tungsten disulfide (space group P6_3/mmc), using the WSe2 cell parameters by DFT-LDA -> lowest optical phonon frequency at Γ (imaginary shown as negative) 15.28 cm-1
ordered Ge0.8125Si0.1875 (space group Cm), uniaxially strained by -1.5% along [010], zero transverse strain by HSE06@PBE -> computed band gap 0.69 eV
As3Ga2In (space group Imm2), under biaxial strain of -0.5% in the (010) plane by DFT (PBEsol) -> lowest optical phonon frequency at Γ (imaginary shown as negative) 56.11 cm-1
GaB3N3As (space group Cm), at 3 GPa by rev-vdW-DF2 (remark: doubtful: the gap is so narrow that the bands may be inverted) -> directionally averaged hole effective mass (harmonic mean) 0.384 mₑ
C2ScTa (space group R-3m), under biaxial strain of +0.8% in the (0001) plane by r2SCAN meta-GGA -> volume per atom 11.8 Å^3/atom
W3MoGeSi7 (space group Cm) by LAK (remark: doubtful: it includes the strain energy of another functional's geometry) -> formation energy per atom -0.20 eV/atom
Cs2I6InK (space group Fm-3m), under biaxial strain of +2.4% in the (001) plane by MACE-MPA-0 (machine-learned potential) -> ΔE vs. the undeformed cell 3.869 meV per atom, mean in-plane stress σ∥ (positive = tensile) 0.476 GPa
GeN4SiSn (space group Pm) by PET-OMat-S+D3(BJ) (machine-learned potential) -> G_VRH 62.62 GPa, isotropic Young's modulus in the Voigt–Reuss–Hill (VRH) scheme 160.4 GPa, VRH Poisson's ratio 0.281, HV (empirical estimate) 9.456 GPa, longitudinal sound velocity vl (polycrystalline) 6.334 km s⁻¹, S-wave velocity of the polycrystalline material 3.496 km s⁻¹
ordered Ba0.5Sr0.5TiO3 (space group Fm-3m), under biaxial strain of +3% in the (111) plane by rigid-ion Morse (force field) -> ΔE vs. the undeformed cell 24.52 meV per atom, mean in-plane stress σ∥ (positive = tensile) 9.958 GPa
InZn3 (space group Pm-3m) by PET-OMat-S (machine-learned potential) -> volume per atom 18.1 Å^3/atom
ordered Si0.25Ge0.75 (space group P3m1) by GFN1-xTB (tight binding) -> computed band gap 0.25 eV
AsNbNi2O7 (space group Cm) by PBE+U -> magnetization M 0.00 μ_B/atom
ordered HfW0.5Mo0.5N2 (space group C2/m) by r2SCAN meta-GGA -> formation energy per atom -0.96 eV/atom
PdAu (space group R-3m), +0.5% biaxial strain in the (0001) plane by PET-OMAD-S (machine-learned potential) -> volume per atom 15.8 Å^3/atom
wurtzite MgTe (space group P63mc), -0.75% biaxial strain in the (0001) plane by HSE06@PBE -> computed band gap 3.15 eV; vs experiment: unstrained MgTe (β, wurtzite, P63mc): band gap 3.49 eV (direct)
GeSSe, sheet by HSE06@PBE (remark: doubtful) -> ionization energy 6.34 eV